Calculated properties

Al [Fm-3m], Pt on Al's site at the 1/2⟨110⟩ edge dislocation, Burgers vector 1/2⟨110⟩, line along ⟨112⟩, glide plane (111), one defect per 9.8 Å of line / r2SCAN on PBEsol geometries (remark: this method missed its lab check) / defect–dislocation interaction energy, with attraction counted as positive: 0.26 eV